Calculated properties

Task: estimate the r2SCAN meta-GGA result for rhombohedral InPd4Mn2As [R-3m, no. 166] (at the lattice parameters of Mn2Pd4InSb).
Answer: net moment 1.14 μB/atom

Task: estimate the SevenNet-l3i5 (machine-learned potential) result for Mn4GaZn [Cmmm].
Answer: energy of formation -0.04 eV/atom

Task: estimate the LAK result for tetragonal Sn2Ag2La [I4/mmm, no. 139] (remark: doubtful: it includes the strain energy of another functional's geometry).
Answer: energy of formation -0.34 eV/atom

Q: What does PET-MAD-S 1.6 (machine-learned potential) give for rhombohedral SO3 [R-3c, no. 167]?
A: The bulk modulus is 208 GPa.

Q: What does r²SCAN+D3(BJ) give for trigonal VTiHfS6 [P312, no. 149]?
A: The energy of formation is -1.47 eV/atom.

Q: What does DFT (PBEsol) give for CsCl-type PdMn (biaxial ε_∥ = +2.4%, (001) plane) (remark: not the ground state)?
A: The orbital moment of the most magnetic element is 0.006 μB and the mean in-plane stress, positive in tension is 1.165 GPa.

Q: What does PET-MAD-S 1.6 (machine-learned potential) give for monoclinic LuYSrF8 [C2/m, no. 12]?
A: The volume is 12.9 Å³/atom.

Task: estimate the r2SCAN meta-GGA result for Zr3GaC [Pm-3m].
Answer: Poisson's ratio (Hill average) 0.260, longitudinal speed of sound in a polycrystal 6.231 km/s, transverse speed of sound in a polycrystal 3.549 km/s and elastic Debye temperature 446.4 K

Task: estimate the PET-OMAD-S+D3(BJ) (machine-learned potential) result for tetragonal In4GeP2Te [I-42m, no. 121].
Answer: elastic constant C44 27.71 GPa, Poisson's ratio (Hill average) 0.324, longitudinal speed of sound in a polycrystal 3.940 km/s, transverse speed of sound in a polycrystal 2.012 km/s and elastic Debye temperature 221.9 K

Task: estimate the HSE12 result for Sr4AuAg3 [Pmm2].
Answer: density of states within about 0.2 eV of the Fermi level 0.420 states/eV per atom

Task: estimate the r2SCAN meta-GGA result for orthorhombic Sn2ZnSe3 [Immm, no. 71].
Answer: density 6.088 g/cm³, mean distance to the nearest neighbour 2.771 Å, lattice constant a 4.011 Å, lattice constant b 5.940 Å, lattice constant c 12.36 Å and mean distance from the Zn site to its 6 nearest neighbours 2.770 Å

Q: What does r²SCAN+D3(BJ) give for monoclinic La2Si2O7 [P21, no. 4]?
A: The calculated smallest direct gap is 4.049 eV.

Task: estimate the vdW-DF3-opt1 result for Sr2MgAl3 [Cm].
Answer: density of states within about 0.2 eV of the Fermi level 0.495 states/eV per atom

Task: estimate the MS-B86bl result for monoclinic Mn2Gd2O7 [C2/m, no. 12] (-3.6% [100] uniaxial strain).
Answer: net moment 1.82 μB/atom

Q: What does DFT (PBEsol) give for Cs2AgInCl6 double perovskite [Fm-3m] (remark: doubtful)?
A: The mean electronic relative permittivity is 3.985 and the long-wavelength refractive index (mean over directions) is 1.996.

Q: What does DFT-LDA give for AsOF [P41212]?
A: The calculated band gap is 2.27 eV.